Calculated properties

AgAl5Ni4 [P4/mmm, no. 123] was studied in r²SCAN+rVV10, where its density of states within about 0.4 eV of the Fermi level equals 0.344 states/eV per atom.

Within r²SCAN, neutral V_C in B2CNp [R-3m, no. 166] (cell size N_atoms = 24) is found to have a density of states within about 0.4 eV of the Fermi level of 0.522 states/eV per atom, a spin polarisation near the Fermi level of 56.86 %, a net spin moment of the cell of 19.18 μB and a largest spin moment on one atom of 3.339 μB.

Within r²SCAN, BaMgPb [P4/nmm, no. 129] is found to have a density of states within about 0.4 eV of the Fermi level of 0.173 states/eV per atom, a shear modulus (Hill average) of 20.96 GPa, a Young's modulus (Hill average) of 51.21 GPa, an elastic constant C11 of 64.95 GPa, an elastic constant C12 of 11.64 GPa and an elastic constant C13 of 19.29 GPa.

Within HISS, Co2Ir [P-3m1, no. 164] (remark: not the ground state) is found to have a density of states within about 0.4 eV of the Fermi level of 0.307 states/eV per atom, a spin polarisation near the Fermi level of -1.34 % and a largest spin moment on one atom of 2.518 μB.

Within HSE, AgInZr2 [P4/mmm, no. 123] is found to have a density of states within about 0.4 eV of the Fermi level of 0.653 states/eV per atom.

Within HSE, Al_Ga (13-fold site) in BaGa4Pd2Pt [R-3m, no. 166] (1/16 substitution) is found to have a density of states within about 0.4 eV of the Fermi level of 0.303 states/eV per atom.

TaRuCuPt3 [R3m] was studied in HSE, where its density of states within about 0.4 eV of the Fermi level equals 0.602 states/eV per atom.

Within r²SCAN, Li substituting for Cu in AgCuIn4 [Cccm] (1 in 6) is found to have a density of states within about 0.4 eV of the Fermi level of 0.348 states/eV per atom.